First-principles data

Within DFT (r2SCAN), a selenium-on-phosphorus substitution in monoclinic Ga3AlP2Sb2 [C2, No. 5] (substituted fraction x = 1/8) (remark: doubtful) is found to have a substitutional energy of 0.67 eV.